a-In–Ga–Zn–O with cation ratio In:Ga:Zn = 5:1:3, H atom (neighbours Zn at 1.66 Å (which has 4 O), In at 2.07 Å (5 O); nearest O at 2.56 and 2.56 Å) at an O vacancy holding one H (charge -1; as H on metal; the missing O was bonded to 3 In and 1 Zn; nearest metals In at 1.6 Å, In at 2.0 Å, Zn at 2.1 Å, In at 2.7 Å and In at 3.4 Å) by r²SCAN (remark: such values missed their lab check, which had only other elements; a learned potential made the glass; it may ionize in a larger cell; metals trap two of the electrons, and in HSE06 such forms are almost never as stable as charge +1) → quadrupole coupling C_Q of ²H 0.058 MHz, field-gradient asymmetry η 0.13